Simulation summary

| formula | symmetry | method | remark | electron effective mass [m_0] |
|---|---|---|---|---|
| Br₂Cl₂PbSr | P4̄m2 | r2SCAN+rVV10 | - | 0.45 |
| PbS₂Se₃Zn₄ | R3m | r2SCAN+rVV10 | - | 0.98 |
| LiLuS₂ | R3̄m | GGA-PBEsol | - | 0.40 |
| AlNaO₆Pb₂ | R3 | GGA-PBEsol | - | 0.27 |
| AuGaHf | F4̄3m | GGA-PBEsol | - | 0.37 |
| Ra3Sr3Te2O4 | P-1 | mBEEF | - | 0.35 |
| Mg3BN3 | P4/mmm | DFT-LDA | doubtful: the gap is so narrow that the bands may be inverted | 0.27 |
| Na₆OPo₂ | P3̄m1 | GGA-PBEsol | - | 0.11 |
| BaCaO₈Y₄ | F4̄3m | r²SCAN | - | 0.47 |
| CdCs₂F₆Zn | Fm3̄m | GAM | - | 0.43 |
| Sr3AsFBr2 | P4/mmm | HSE | - | 0.41 |
| Zn3Se2Te | Imm2 | GGA-PBEsol | - | 0.09 |
| AsK₃Na₆P₂ | Immm | r²SCAN | - | 0.16 |
| MgPb₂S₃ | Immm | BLYP | - | 0.28 |
| MgS₂SeTeZn₃ | Amm2 | r²SCAN | - | 0.19 |
| AgInGeTeS3 | P1 | GGA-PBEsol | - | 0.19 |
| GeHf₅N₈ | R3̄m | mBEEF | - | 0.30 |
| BeCd3S2Te2 | R3m | AK13 | - | 0.27 |
| Pb₄S₂Se₃Sn₂Te | C2 | r²SCAN | doubtful | 0.14 |
| AlB₂GaN₄ | Cm | r²SCAN | - | 0.71 |
| Ga₂InN₅Sc₂ | Immm | r²SCAN | - | 0.55 |
| Hf₂S₅SeTi | P1 | HSE03 | doubtful | 0.63 |
| LaNbO₆PbZn | R3 | DFT-LDA | doubtful | 1.39 |
| Ba₃SSe₂ | Immm | r²SCAN | doubtful | 0.43 |
| Rb2CdF4 | I4/mmm | MGGAC | - | 0.53 |
| Ba₂La₄O₇S | R3m | r²SCAN | - | 0.99 |
| Ba₆O₃Se₅Zr | Fmm2 | r²SCAN | - | 0.50 |
| Ag₃LiSe₄Zr | P4̄3m | r²SCAN | - | 0.30 |
| CsKNaAs | P-3m1 | r²SCAN | - | 0.17 |
| Al₂Ga₂N₃P | Cmm2 | M11-L | - | 0.26 |
| AlNbO₄ (aluminum orthoniobate) | P2/c | r²SCAN | - | 1.45 |
| AlInO₆W | P3̄1c | GGA-PBEsol | - | 0.94 |